{"formula": "aqueous ligand substitution [Ru(H2O)6]³⁺ + C10H8N2 → [Ru(C10H8N2)(H2O)4]³⁺ + 2 H2O", "case": "ligand, in any protonation state: 2,2′-bipyridine", "xc": "PBE0-D3(BJ)/SMD//B3LYP-D4 with 12 explicit outer waters", "remark": "the same calculation in ωB97M-V/SMD missed its lab check; the method's mean absolute error on like measurements is 2.2 log units", "log stability constant (log₁₀ K) at 25 °C": 20.6}
{"formula": "[In(H2O)6]³⁺ + C4H4NO2⁻ ⇌ [In(C4H4NO2)(H2O)5]²⁺ + H2O in water", "case": "ligand, in any protonation state: succinimidate", "xc": "LC-ωPBE-D3(BJ)/SMD//B3LYP-D4 with no outer waters", "remark": "the same calculation in ωB97M-V/SMD missed its lab check; the method's mean absolute error on like measurements is 8.8 log units", "log stability constant (log₁₀ K) at 25 °C": 16.6}
{"formula": "aqueous complexation reaction [In(NH3)3(H2O)3]3+ + NH3 = [In(NH3)4(H2O)2]3+ + H2O", "xc": "DLPNO-CCSD(T)/CBS//B3LYP-D4 plus ωB97M-V/SMD solvation with no outer waters", "remark": "the same calculation in ωB97M-V/SMD missed its lab check; the method's mean absolute error on like measurements is 9.5 log units", "log stability constant (log₁₀ K) at 25 °C": 6.3}
{"formula": "complexation equilibrium [AuBr(H2O)3]²⁺ + Br⁻ ⇌ [AuBr2(H2O)2]⁺ + H2O in water", "xc": "r2SCAN-D4/SMD//B3LYP-D4 with 12 explicit outer waters", "remark": "the same calculation in ωB97M-V/SMD missed its lab check; the method's mean absolute error on like measurements is 1.9 log units", "log stability constant (log₁₀ K) at 25 °C": 6.6}
{"formula": "formation of [Zn(C7H5O2)(H2O)5]⁺ from [Zn(H2O)6]²⁺ and C7H5O2⁻ with release of H2O in aqueous solution", "case": "ligand, in any protonation state: benzoate", "xc": "LC-ωPBE-D3(BJ)/SMD//B3LYP-D4 with no outer waters", "remark": "the same calculation in ωB97M-V/SMD missed its lab check; the method's mean absolute error on like measurements is 8.8 log units", "log stability constant (log₁₀ K) at 25 °C": 6.2}
{"formula": "reaction [Cu(H2O)6]²⁺ + CN⁻ ⇌ [Cu(CN)(H2O)4]⁺ + 2 H2O in aqueous solution", "case": "ligand, in any protonation state: cyanide", "xc": "r2SCAN-D4/SMD//B3LYP-D4 with no outer waters", "remark": "the same calculation in ωB97M-V/SMD missed its lab check; the method's mean absolute error on like measurements is 8.8 log units", "log stability constant (log₁₀ K) at 25 °C": 16.8}
{"formula": "formation of [Cu(C3H4N2)(H2O)2]⁺ from [Cu(H2O)4]⁺ and C3H4N2 in water with loss of 2 H2O", "case": "ligand, in any protonation state: imidazole", "xc": "LC-ωPBE-D3(BJ)/SMD//B3LYP-D4 with no outer waters", "remark": "the same calculation in ωB97M-V/SMD missed its lab check; the method's mean absolute error on like measurements is 8.8 log units", "log stability constant (log₁₀ K) at 25 °C": 9.2}
{"formula": "the aqueous equilibrium [Au(H2O)2]⁺ + C2H7NO ⇌ [Au(C2H7NO)(H2O)]⁺ + H2O", "case": "ligand, in any protonation state: ethanolamine", "xc": "ωB97M-V/SMD//B3LYP-D4 with 12 explicit outer waters plus a DLPNO-CCSD(T) correction found without them", "remark": "the same calculation in ωB97M-V/SMD missed its lab check; the method's mean absolute error on like measurements is 2.3 log units", "log stability constant (log₁₀ K) at 25 °C": 11.7}
{"formula": "aqueous complexation reaction [Co(NH3)3(H2O)3]3+ + NH3 = [Co(NH3)4(H2O)2]3+ + H2O", "xc": "r2SCAN-D4/SMD//B3LYP-D4 with no outer waters", "remark": "the same calculation in ωB97M-V/SMD missed its lab check; the method's mean absolute error on like measurements is 8.8 log units; a species may have a lower form", "log stability constant (log₁₀ K) at 25 °C": 9.1}
{"formula": "the aqueous equilibrium [Ru(H2O)6]³⁺ + C5H5N ⇌ [Ru(C5H5N)(H2O)5]³⁺ + H2O", "case": "ligand, in any protonation state: pyridine", "xc": "PBE0-D3(BJ)/SMD//B3LYP-D4 with no outer waters", "remark": "the same calculation in ωB97M-V/SMD missed its lab check; the method's mean absolute error on like measurements is 8.8 log units", "log stability constant (log₁₀ K) at 25 °C": 10.8}
{"formula": "the aqueous equilibrium [Al(C2O4)2(H2O)2]⁻ + C2O4²⁻ ⇌ [Al(C2O4)3]³⁻ + 2 H2O", "case": "ligand, in any protonation state: oxalate", "xc": "ωB97M-V/C-PCM//B3LYP-D4 with no outer waters", "remark": "the same calculation in ωB97M-V/SMD missed its lab check", "log stability constant (log₁₀ K) at 25 °C": 21.3}
{"formula": "aqueous equilibrium [Al(H2O)6]³⁺ + C6H6NO6³⁻ ⇌ [Al(C6H6NO6)(H2O)2] + 4 H2O", "case": "ligand, in any protonation state: nitrilotriacetate", "xc": "LC-ωPBE-D3(BJ)/SMD//B3LYP-D4 with no outer waters", "remark": "the same calculation in ωB97M-V/SMD missed its lab check; the method's mean absolute error on like measurements is 8.8 log units", "log stability constant (log₁₀ K) at 25 °C": 49.3}
{"formula": "[Ga(H2O)6]³⁺ + CHO2⁻ ⇌ [Ga(CHO2)(H2O)5]²⁺ + H2O in water", "case": "ligand, in any protonation state: formate", "xc": "PBE0-D3(BJ)/SMD//B3LYP-D4 with no outer waters", "remark": "the same calculation in ωB97M-V/SMD missed its lab check; the method's mean absolute error on like measurements is 8.8 log units", "log stability constant (log₁₀ K) at 25 °C": 12.9}
{"formula": "aqueous equilibrium [In(H2O)6]³⁺ + P2O7⁴⁻ ⇌ [In(HP2O7)(OH)(H2O)3]⁻ + 2 H2O", "case": "ligand, in any protonation state: pyrophosphate", "xc": "ωB97M-V/SMD//B3LYP-D4 with 12 explicit outer waters", "remark": "this method missed its lab check; the method's mean absolute error on like measurements is 1.8 log units", "log stability constant (log₁₀ K) at 25 °C": 13.3, "standard Gibbs free energy of reaction at 25 °C [kJ/mol]": -76.1}
{"formula": "complexation reaction [Co(H2O)6]³⁺ + C2H6O7P2²⁻ = [Co(C2H6O7P2)(H2O)4]⁺ + 2 H2O in water", "case": "ligand, in any protonation state: 1-hydroxyethane-1,1-diphosphonate", "xc": "LC-ωPBE-D3(BJ)/SMD//B3LYP-D4 with no outer waters", "remark": "the same calculation in ωB97M-V/SMD missed its lab check; the method's mean absolute error on like measurements is 8.8 log units", "log stability constant (log₁₀ K) at 25 °C": 28.5}
{"formula": "complexation equilibrium [Ba(H2O)9]²⁺ + C6H4O2²⁻ ⇌ [Ba(C6H4O2)(H2O)7] + 2 H2O in water", "case": "ligand, in any protonation state: catecholate", "xc": "r2SCAN-D4/SMD//B3LYP-D4 with 12 explicit outer waters", "remark": "the same calculation in ωB97M-V/SMD missed its lab check; the method's mean absolute error on like measurements is 1.9 log units", "log stability constant (log₁₀ K) at 25 °C": 6.0}
{"formula": "[TiCl3(H2O)3]⁺ + Cl⁻ ⇌ [TiCl4(H2O)2] + H2O in water", "xc": "r2SCAN-D4/SMD//B3LYP-D4 with 12 explicit outer waters", "remark": "the same calculation in ωB97M-V/SMD missed its lab check; the method's mean absolute error on like measurements is 1.9 log units", "log stability constant (log₁₀ K) at 25 °C": -1.8}
{"formula": "the aqueous equilibrium [Ga(H2O)6]³⁺ + C7H5O2⁻ ⇌ [Ga(C7H5O2)(H2O)5]²⁺ + H2O", "case": "ligand, in any protonation state: benzoate", "xc": "r2SCAN-D4/SMD//B3LYP-D4 with 12 explicit outer waters", "remark": "the same calculation in ωB97M-V/SMD missed its lab check; the method's mean absolute error on like measurements is 1.9 log units", "log stability constant (log₁₀ K) at 25 °C": 7.0}
{"formula": "stepwise complex formation equilibrium [AuCl(H2O)] + Cl⁻ ⇌ [AuCl2]⁻ + H2O in aqueous medium", "xc": "PBE0-D3(BJ)/SMD//B3LYP-D4 with 12 explicit outer waters", "remark": "the same calculation in ωB97M-V/SMD missed its lab check; the method's mean absolute error on like measurements is 2.2 log units", "log stability constant (log₁₀ K) at 25 °C": 5.9}
{"formula": "the aqueous equilibrium [Ce(H2O)9]⁴⁺ + H2PO4⁻ ⇌ [Ce(H2PO4)(H2O)8]³⁺ + H2O", "case": "ligand, in any protonation state: phosphate", "xc": "r2SCAN-D4/SMD//B3LYP-D4 with no outer waters", "remark": "the same calculation in ωB97M-V/SMD missed its lab check; the method's mean absolute error on like measurements is 8.8 log units", "log stability constant (log₁₀ K) at 25 °C": 12.6}
{"formula": "aqueous equilibrium [Ru(H2O)6]³⁺ + C10H12N2O8⁴⁻ ⇌ [Ru(C10H12N2O8)(H2O)]⁻ + 5 H2O", "case": "ligand, in any protonation state: ethylenediaminetetraacetate", "xc": "ωB97M-V/C-PCM//B3LYP-D4 with no outer waters", "remark": "the same calculation in ωB97M-V/SMD missed its lab check", "log stability constant (log₁₀ K) at 25 °C": 99.8}
{"formula": "the aqueous equilibrium [La(H2O)9]³⁺ + C4H4O6²⁻ ⇌ [La(C4H4O6)(H2O)7]⁺ + 2 H2O", "case": "ligand, in any protonation state: L-tartrate", "xc": "ωB97M-V/SMD//B3LYP-D4 with no outer waters", "remark": "this method missed its lab check; the method's mean absolute error on like measurements is 8.1 log units", "log stability constant (log₁₀ K) at 25 °C": 8.5, "standard Gibbs free energy of reaction at 25 °C [kJ/mol]": -48.4}
{"formula": "[NbF5(H2O)2](aq) + F⁻(aq) ⇌ [NbF6]⁻(aq) + 2 H2O", "xc": "DLPNO-CCSD(T)/CBS//B3LYP-D4 plus ωB97M-V/SMD solvation with no outer waters", "remark": "the same calculation in ωB97M-V/SMD missed its lab check; the method's mean absolute error on like measurements is 9.5 log units", "log stability constant (log₁₀ K) at 25 °C": 28.2}
{"formula": "aqueous complexation reaction [Fe(NH2OH)(H2O)5]3+ + NH2OH = [Fe(NH2OH)2(H2O)4]3+ + H2O", "case": "ligand, in any protonation state: hydroxylamine", "xc": "ωB97M-V/SMD//B3LYP-D4 with 12 explicit outer waters", "remark": "this method missed its lab check; the method's mean absolute error on like measurements is 1.8 log units", "log stability constant (log₁₀ K) at 25 °C": 2.0, "standard Gibbs free energy of reaction at 25 °C [kJ/mol]": -11.7}
{"formula": "aqueous equilibrium [VF6]⁻ + F⁻ ⇌ [VF7]²⁻", "xc": "ωB97M-V/SMD//B3LYP-D4 with 12 explicit outer waters plus a DLPNO-CCSD(T) correction found without them", "remark": "the same calculation in ωB97M-V/SMD missed its lab check; the method's mean absolute error on like measurements is 2.3 log units", "log stability constant (log₁₀ K) at 25 °C": -11.8}
{"formula": "[CrCl2(H2O)4]⁺ + Cl⁻ ⇌ [CrCl3(H2O)3] + H2O in water", "xc": "ωB97M-V/C-PCM//B3LYP-D4 with no outer waters", "remark": "the same calculation in ωB97M-V/SMD missed its lab check", "log stability constant (log₁₀ K) at 25 °C": 6.9}
{"formula": "formation of [Zn(C3H10N2)(H2O)4]²⁺ from [Zn(H2O)6]²⁺ and C3H10N2 with release of 2 H2O in aqueous solution", "case": "ligand, in any protonation state: 1,3-diaminopropane", "xc": "ωB97M-V/SMD//B3LYP-D4 with 12 explicit outer waters plus a DLPNO-CCSD(T) correction found without them", "remark": "the same calculation in ωB97M-V/SMD missed its lab check; the method's mean absolute error on like measurements is 2.3 log units", "log stability constant (log₁₀ K) at 25 °C": 9.2}
{"formula": "reaction [Cu(H2O)6]²⁺ + C4H4NO2⁻ ⇌ [Cu(C4H4NO2)(H2O)4]⁺ + 2 H2O in aqueous solution", "case": "ligand, in any protonation state: succinimidate", "xc": "LC-ωPBE-D3(BJ)/SMD//B3LYP-D4 with no outer waters", "remark": "the same calculation in ωB97M-V/SMD missed its lab check; the method's mean absolute error on like measurements is 8.8 log units", "log stability constant (log₁₀ K) at 25 °C": 16.2}
{"formula": "reaction of [Sn(H2O)5]²⁺ with NH3 in water to give [Sn(NH3)(H2O)5]²⁺", "xc": "LC-ωPBE-D3(BJ)/SMD//B3LYP-D4 with no outer waters", "remark": "the same calculation in ωB97M-V/SMD missed its lab check; the method's mean absolute error on like measurements is 8.8 log units", "log stability constant (log₁₀ K) at 25 °C": 5.6}
{"formula": "complexation reaction [Ga(H2O)6]³⁺ + C7H3NO4²⁻ = [Ga(C7H3NO4)(H2O)3]⁺ + 3 H2O in water", "case": "ligand, in any protonation state: dipicolinate", "xc": "PBE0-D3(BJ)/SMD//B3LYP-D4 with no outer waters", "remark": "the same calculation in ωB97M-V/SMD missed its lab check; the method's mean absolute error on like measurements is 8.8 log units", "log stability constant (log₁₀ K) at 25 °C": 31.0}
{"formula": "ligand substitution [Ni(H2O)6]²⁺ + SO3²⁻ ⇄ [Ni(SO3)(H2O)5]⁰ + H2O in aqueous medium", "case": "ligand, in any protonation state: sulfite", "xc": "ωB97M-V/C-PCM//B3LYP-D4 with no outer waters", "remark": "the same calculation in ωB97M-V/SMD missed its lab check", "log stability constant (log₁₀ K) at 25 °C": 23.7}
{"formula": "reaction [Al(C5H7O2)(H2O)4]²⁺ + C5H7O2⁻ ⇌ [Al(C5H7O2)2(H2O)2]⁺ + 2 H2O in aqueous solution", "case": "ligand, in any protonation state: acetylacetonate", "xc": "r2SCAN-D4/SMD//B3LYP-D4 with no outer waters", "remark": "the same calculation in ωB97M-V/SMD missed its lab check; the method's mean absolute error on like measurements is 8.8 log units", "log stability constant (log₁₀ K) at 25 °C": 20.2}